Simulation summary

At the an estimate of Eu²⁺'s light (r2SCAN+U ΔSCF and a learned potential's force constants, scaled to measurement) level, Ca2SiS4 (space group Pnma) shows an estimated Eu²⁺ 5d–4f emission energy of 1.93 eV.
According to an estimate of Eu²⁺'s light (r2SCAN+U ΔSCF and a learned potential's force constants, scaled to measurement), Ca(N3)2 (space group Fddd) has an estimated Eu²⁺ 5d–4f emission energy of 1.67 eV.
According to an estimate of Eu²⁺'s light (r2SCAN+U ΔSCF and a learned potential's force constants, scaled to measurement), Sr3PO4N (space group P63mc, #186) has an estimated Eu²⁺ 5d–4f emission energy of 2.12 eV.
According to an estimate of Eu²⁺'s light (r2SCAN+U ΔSCF and a learned potential's force constants, scaled to measurement), SrKP (space group Pnma, #62) has an estimated Eu²⁺ 5d–4f emission energy of 1.92 eV.
At the an estimate of Eu²⁺'s light (r2SCAN+U ΔSCF and a learned potential's force constants, scaled to measurement) level, NaKS (space group Pnma, #62) shows an estimated Eu²⁺ 5d–4f emission energy of 2.44 eV.
According to an estimate of Eu²⁺'s light (r2SCAN+U ΔSCF and a learned potential's force constants, scaled to measurement), BaHBr (space group P4/nmm) has an estimated Eu²⁺ 5d–4f emission energy of 2.27 eV.
According to an estimate of Eu²⁺'s light (r2SCAN+U ΔSCF and a learned potential's force constants, scaled to measurement), Ba3Rb6P4S16 (space group P-42m, #111) (site: Ba1) has an estimated Eu²⁺ 5d–4f emission energy of 2.59 eV.
At the an estimate of Eu²⁺'s light (r2SCAN+U ΔSCF and a learned potential's force constants, scaled to measurement) level, RbY2F7 (space group Cmmm) shows an estimated Eu²⁺ 5d–4f emission energy of 2.96 eV.